DFT results

With r2SCAN, we obtain for missing O atom near the interface of a HfO₂ film on Ge(001) (0.4 Å into the amorphous HfO2 from interface 1, the upper (001) face of Ge against HfO2) (remark: one site in one model; one charge is only metastable; a nearby site is lower; a lower state of another sort isn't counted; includes a wider rearrangement of the stack; the carrier is trapped on other atoms nearby; a lower structure may be missing; a broken-symmetry spin state; the same calculation in HSE06 missed its lab check) an ε(+2/+1) − E_VBM, Ge of -0.28 eV. Calculations on hexagonal 2H-WSe₂ (P63/mmc) with Se sites 1.56% occupied by Cl (5.0×10²⁰ dopants/cm³) (bulk layered crystal, periodic array of neutral dopants, at the undoped r2SCAN+rVV10 lattice, no spin-orbit coupling) with r2SCAN on r2SCAN+rVV10 geometries (remark: not checked against measurements) yield an energy of the conduction valley at 0.25 of the way from K to H relative to the band edge in the undoped host of 0.255 eV, a Δ(E_valley − E_CBM) on doping for the conduction valley at fraction 0.25 from K toward H of 0.046 eV, an undoped-host depth of the valence-band extremum at K below the valence-band edge of 0.225 eV and a change on doping in the depth of the valence valley at K below the valence band edge of -0.006 eV. With r2SCAN+rVV10, we obtain for the band of the bend of OH bonded to Si (the higher in wavenumber of 2 such; one mode per cell) at the reacting site after the step O-H* + Hf(OiPr)4 → O-Hf(OiPr)3* + iPrOH on α-cristobalite SiO₂(101) with a single-silanol density of 4.9 nm⁻² (1.6 nm² cell) (remark: such values missed their lab check in r2SCAN+rVV10; the product may have lower forms) a vibrational frequency in the harmonic approximation of 1086 cm^-1 and a harmonic frequency ω of the deuterated analog (D for H) of 805 cm^-1. With RPBE//rev-vdW-DF2, we obtain for the reaction CHCCC* → CCCC* + H* on Sc/Si-terminated ScSi(010) (axes c < a < b) (remark: not checked against measurements) a reaction energy E_rxn, non-interacting separate adsorbates of 0.02 eV.